compound	space group	case	theory	remark	result
Mg2La2Pd	I4/mmm	on the lattice of Mg2Sc2Pd	HISS	without LO-TO splitting	highest Γ-point phonon frequency 303 cm⁻¹
B19 TiAu	-	+0.5% biaxial strain in the (001) plane	r2SCAN	-	lowest zone-centre optic mode frequency (negative when imaginary) 71.89 cm⁻¹
SrPbSn2O6	Imm2	-	HSE06+BSE	-	n at 589 nm including e–h interaction 2.340
Na2CdSiSeTe3	Cm	-	PBEsol	-	polycrystalline shear modulus in the Voigt-Reuss-Hill approximation 7.60 GPa; Hill Young's modulus EH 20.55 GPa; Poisson's ratio (Voigt–Reuss–Hill average) 0.352; aggregate compressional wave velocity VP 2.728 km/s; transverse wave speed cT in a polycrystalline solid 1.304 km/s